Calculated properties

amorphous In-Ga-Zn oxide (In:Ga:Zn = 5:1:3), O atom (bonded to 4 In; to 4 In and 1 Zn without the defect; 3.00 Å from the defect) at an O vacancy holding one H (charge -1; as H on metal; the missing O was bonded to 2 In and 2 Zn; nearest metals In at 1.6 Å, In at 2.0 Å, Zn at 2.1 Å, Zn at 3.2 Å and Zn at 3.5 Å) by DFT-r2SCAN (remark: not checked against measurements; a learned potential made the glass; metals trap two of the electrons, and in HSE06 such forms are almost never as stable as charge +1; without the cell's charged background, about 0.2 eV higher per unit of positive charge; with the core hole its sign may differ) → initial-state O 1s core-level shift (CLS) from the mean O binding energy in the defect-free film -0.10 eV, initial-state O 1s core-level binding energy shift relative to the same atom in the defect-free structure -0.46 eV
amorphous indium gallium zinc oxide with an atomic ratio of In:Ga:Zn = 2:3:1, O atom (bonded to 3 In and 1 Zn; 3.48 Å from the defect) at interstitial H (charge -1; as H on metal; nearest metals In at 1.8 Å, Zn at 1.9 Å, Ga at 2.3 Å, In at 2.6 Å and In at 3.5 Å) by DFT-r2SCAN (remark: not checked against measurements; a learned potential made the glass; usually not the lowest form at this charge; includes a lasting rearrangement of the glass; without the cell's charged background, about 0.2 eV higher per unit of positive charge; with the core hole its sign may differ) → initial-state O 1s core-level shift (CLS) from the mean O binding energy in the defect-free film -0.08 eV, initial-state O 1s core-level binding energy shift relative to the same atom in the defect-free structure -0.41 eV
a-In-Ga-O (cation ratio In:Ga = 2:1), O atom (bonded to 2 In and 1 Ga; 1.98 Å from the defect) at interstitial H (charge +1; as a hydroxyl; nearest metals In at 2.5 Å, In at 2.7 Å, Ga at 2.7 Å, In at 2.7 Å and In at 2.9 Å) by DFT-r2SCAN (remark: not checked against measurements; a learned potential made the glass; without the cell's charged background, about 0.2 eV higher per unit of positive charge; with the core hole its sign may differ) → initial-state O 1s core-level shift (CLS) from the mean O binding energy in the defect-free film -0.28 eV, initial-state O 1s core-level binding energy shift relative to the same atom in the defect-free structure 0.39 eV
a-In-Ga-O (cation ratio In:Ga = 3:1), O atom (bonded to 2 In and 1 Ga; 2.84 Å from the defect) at an O vacancy (charge 0; the missing O was bonded to 2 In and 2 Ga; nearest metals Ga at 1.7 Å, In at 2.3 Å, Ga at 2.4 Å, In at 2.5 Å and Ga at 3.5 Å) by DFT-r2SCAN (remark: not checked against measurements; a learned potential made the glass; the structure isn't a minimum in HSE06; it may ionize in a larger cell; with the core hole its sign may differ) → initial-state O 1s core-level shift (CLS) from the mean O binding energy in the defect-free film -0.09 eV, initial-state O 1s core-level binding energy shift relative to the same atom in the defect-free structure 0.01 eV
am-Ga2O3, O atom (bonded to 3 Ga; 3.85 Å from the defect) (the lower in shift of 2 such) at an O vacancy (charge +2; the missing O was bonded to 3 Ga; nearest metals Ga at 1.7 Å, Ga at 2.1 Å, Ga at 2.8 Å, Ga at 3.1 Å and Ga at 3.6 Å) by DFT-r2SCAN (remark: not checked against measurements; a learned potential made the glass; includes a lasting rearrangement of the glass; without the cell's charged background, about 0.2 eV higher per unit of positive charge; with the core hole its sign may differ) → initial-state O 1s core-level shift (CLS) from the mean O binding energy in the defect-free film -0.29 eV, initial-state O 1s core-level binding energy shift relative to the same atom in the defect-free structure 0.28 eV
a-In-Zn-O (cation ratio In:Zn = 5:1), O atom (bonded to 4 In; 3.04 Å from the defect) at an O vacancy (charge +2; the missing O was bonded to 3 In; nearest metals In at 2.2 Å, In at 2.4 Å, In at 2.7 Å, Zn at 2.9 Å and In at 3.4 Å) by DFT-r2SCAN (remark: not checked against measurements; a learned potential made the glass; without the cell's charged background, about 0.2 eV higher per unit of positive charge; with the core hole its sign may differ) → initial-state O 1s core-level shift (CLS) from the mean O binding energy in the defect-free film 0.66 eV, initial-state O 1s core-level binding energy shift relative to the same atom in the defect-free structure 0.20 eV
a-Ga-Zn-O (cation ratio Ga:Zn = 1:5), O atom (bonded to 1 Ga and 3 Zn; 2.81 Å from the defect) at an O vacancy holding one H (charge +1; as H on metal; the missing O was bonded to 1 Ga and 2 Zn; nearest metals Ga at 1.8 Å, Zn at 1.9 Å, Zn at 2.4 Å, Zn at 3.3 Å and Zn at 3.6 Å) by DFT-r2SCAN (remark: not checked against measurements; a learned potential made the glass; without the cell's charged background, about 0.2 eV higher per unit of positive charge; with the core hole its sign may differ) → initial-state O 1s core-level shift (CLS) from the mean O binding energy in the defect-free film 0.48 eV, initial-state O 1s core-level binding energy shift relative to the same atom in the defect-free structure 0.25 eV
a-In-Zn-O (cation ratio In:Zn = 1:5), O atom (neighbours Zn at 1.94 Å (which has 4 O), Zn at 1.95 Å (3 O), Zn at 2.02 Å (4 O), Zn at 2.11 Å (4 O); 3.54 Å from the defect) at an O vacancy holding one H (charge -1; as H on metal; the missing O was bonded to 1 In and 3 Zn; nearest metals Zn at 1.9 Å, Zn at 2.0 Å, Zn at 2.1 Å, In at 2.6 Å and Zn at 3.1 Å) by DFT-r2SCAN (remark: not checked against measurements; a learned potential made the glass; metals trap two of the electrons, and in HSE06 such forms are almost never as stable as charge +1; without the cell's charged background, about 0.2 eV higher per unit of positive charge; with the core hole its sign may differ) → initial-state O 1s core-level shift (CLS) from the mean O binding energy in the defect-free film -0.21 eV, initial-state O 1s core-level binding energy shift relative to the same atom in the defect-free structure 0.41 eV
amorphous indium gallium zinc oxide with an atomic ratio of In:Ga:Zn = 4:1:1, O atom (neighbours In at 2.10 Å (which has 4 O), In at 2.11 Å (5 O), In at 2.11 Å (5 O); 2.68 Å from the defect) at an O vacancy holding one H (charge -1; as H on metal; the missing O was bonded to 4 In; nearest metals In at 1.8 Å, In at 2.1 Å, In at 2.5 Å, In at 2.5 Å and Ga at 3.4 Å) by DFT-r2SCAN (remark: not checked against measurements; a learned potential made the glass; it may ionize in a larger cell; metals trap two of the electrons, and in HSE06 such forms are almost never as stable as charge +1; without the cell's charged background, about 0.2 eV higher per unit of positive charge; with the core hole its sign may differ) → initial-state O 1s core-level shift (CLS) from the mean O binding energy in the defect-free film -0.29 eV, initial-state O 1s core-level binding energy shift relative to the same atom in the defect-free structure 0.40 eV
amorphous indium gallium zinc oxide with an atomic ratio of In:Ga:Zn = 2:1:3, O atom (bonded to 2 In and 2 Zn; 3.29 Å from the defect) at an O vacancy (charge +2; the missing O was bonded to 2 In and 2 Zn; nearest metals Zn at 1.8 Å, In at 2.6 Å, Zn at 2.6 Å, In at 2.7 Å and In at 3.4 Å) by DFT-r2SCAN (remark: not checked against measurements; a learned potential made the glass; includes a lasting rearrangement of the glass; without the cell's charged background, about 0.2 eV higher per unit of positive charge; with the core hole its sign may differ) → initial-state O 1s core-level shift (CLS) from the mean O binding energy in the defect-free film 0.13 eV, initial-state O 1s core-level binding energy shift relative to the same atom in the defect-free structure 0.14 eV
amorphous In-Zn oxide (In:Zn = 2:1), O atom (bonded to 2 In and 1 Zn; 3.69 Å from the defect) at an O vacancy holding one H (charge +1; as H on metal; the missing O was bonded to 2 In and 2 Zn; nearest metals Zn at 2.2 Å, Zn at 2.3 Å, In at 2.3 Å, In at 2.6 Å and In at 3.0 Å) by DFT-r2SCAN (remark: not checked against measurements; a learned potential made the glass; without the cell's charged background, about 0.2 eV higher per unit of positive charge; with the core hole its sign may differ) → initial-state O 1s core-level shift (CLS) from the mean O binding energy in the defect-free film -0.08 eV, initial-state O 1s core-level binding energy shift relative to the same atom in the defect-free structure 0.04 eV
a-In-Ga-O (cation ratio In:Ga = 1:5), O atom (bonded to 3 Ga; 3.80 Å from the defect) at an O vacancy with one H 2.2 Å away (charge -1; as H on metal; the missing O was bonded to 3 Ga; the metals nearest to the vacant site are Ga at 1.5 Å, Ga at 1.6 Å, Ga at 2.2 Å, In at 3.2 Å and Ga at 3.4 Å) by DFT-r2SCAN (remark: not checked against measurements; a learned potential made the glass; metals trap two of the electrons, and in HSE06 such forms are almost never as stable as charge +1; without the cell's charged background, about 0.2 eV higher per unit of positive charge; with the core hole its sign may differ) → initial-state O 1s core-level shift (CLS) from the mean O binding energy in the defect-free film -0.34 eV, initial-state O 1s core-level binding energy shift relative to the same atom in the defect-free structure 0.01 eV
amorphous indium gallium zinc oxide with an atomic ratio of In:Ga:Zn = 10:1:1, O atom (bonded to 3 In; 3.32 Å from the defect) at an O vacancy (charge +2; the missing O was bonded to 2 In and 1 Zn; nearest metals Zn at 1.9 Å, In at 2.2 Å, In at 2.3 Å, In at 3.2 Å and In at 3.5 Å) by DFT-r2SCAN (remark: not checked against measurements; a learned potential made the glass; without the cell's charged background, about 0.2 eV higher per unit of positive charge; with the core hole its sign may differ) → initial-state O 1s core-level shift (CLS) from the mean O binding energy in the defect-free film -0.10 eV, initial-state O 1s core-level binding energy shift relative to the same atom in the defect-free structure 0.14 eV
a-Ga-Zn-O (cation ratio Ga:Zn = 1:1), O atom (bonded to 1 Ga and 2 Zn; 3.15 Å from the defect) at an O vacancy (charge 0; the missing O was bonded to 3 Ga; nearest metals Ga at 1.6 Å, Ga at 1.7 Å, Ga at 2.4 Å, Zn at 3.0 Å and Zn at 3.4 Å) by DFT-r2SCAN (remark: not checked against measurements; a learned potential made the glass; with the core hole its sign may differ) → initial-state O 1s core-level shift (CLS) from the mean O binding energy in the defect-free film 0.01 eV, initial-state O 1s core-level binding energy shift relative to the same atom in the defect-free structure -0.13 eV
amorphous Ga-Zn oxide (Ga:Zn = 2:1), O atom (bonded to 2 Ga and 1 Zn; 2.77 Å from the defect) at an O vacancy holding one H (charge +1; as H on metal; the missing O was bonded to 2 Ga and 1 Zn; nearest metals Zn at 1.7 Å, Ga at 1.8 Å, Ga at 3.1 Å, Ga at 3.3 Å and Ga at 3.3 Å) by DFT-r2SCAN (remark: not checked against measurements; a learned potential made the glass; without the cell's charged background, about 0.2 eV higher per unit of positive charge; with the core hole its sign may differ) → initial-state O 1s core-level shift (CLS) from the mean O binding energy in the defect-free film -0.05 eV, initial-state O 1s core-level binding energy shift relative to the same atom in the defect-free structure 0.17 eV
amorphous indium gallium zinc oxide with an atomic ratio of In:Ga:Zn = 2:1:1, O atom (bonded to 1 Ga and 2 Zn; 3.40 Å from the defect) at interstitial H (charge -1; as a hydroxyl; nearest metals Zn at 2.6 Å, In at 2.7 Å, In at 3.0 Å, In at 3.1 Å and In at 3.1 Å) by DFT-r2SCAN (remark: not checked against measurements; a learned potential made the glass; metals trap two of the electrons, and in HSE06 such forms are almost never as stable as charge +1; includes a lasting rearrangement of the glass; without the cell's charged background, about 0.2 eV higher per unit of positive charge; with the core hole its sign may differ) → initial-state O 1s core-level shift (CLS) from the mean O binding energy in the defect-free film 0.23 eV, initial-state O 1s core-level binding energy shift relative to the same atom in the defect-free structure 0.06 eV